Calculated properties

When the W_Hf-Al_Hf complex in ZrHfO4 (No. 7) (polar orthorhombic phase, Hf and Zr in alternate (001) planes, charge -2, spin 3/2, about C1 symmetry, nucleus: Zr with 7 O at 2.05 to 2.29 Å, 3.42 Å from the atom with the most spin) is calculated with HSE (remark: not checked against measurements), the ⁹¹Zr quadrupole coupling constant CQ is -17.1 MHz and the ηQ is 0.80.
We ran HSE on the V_O-Si_Zr complex in monoclinic ZrO2 (charge -1, spin 1/2, on the O site with 3 Zr at a mean 2.09 Å, about C1 symmetry, nucleus: Zr with 7 O at 2.04 to 2.29 Å, 3.41 Å from the atom with the most spin) and found that its ⁹¹Zr quadrupole coupling constant CQ is -21.3 MHz, its ηQ is 0.16, its spin-up minus spin-down electron count in the atom's Voronoi cell is 0.011 electrons, its s-orbital spin population in the atom's PAW sphere is 0.002 electrons and its d-orbital spin population in the atom's PAW sphere is 0.009 electrons.